Si (Fd-3m), ordered alloy with In on 1 of 16 Si sites, neutral Si15In cell of symmetry F-43m, in shear on (111) along [11-2], other stresses relaxed
functional: r²SCAN
strain normal to the plane (at 1.4% shear strain): 0.0 %
strain normal to the plane (at 3.5% shear strain): -0.1 %
strain normal to the plane (at 7% shear strain): -0.2 %
strain normal to the plane (at 10.5% shear strain): -0.2 %
strain normal to the plane (at 14% shear strain): -0.2 %
strain normal to the plane (at 17.5% shear strain): -0.3 %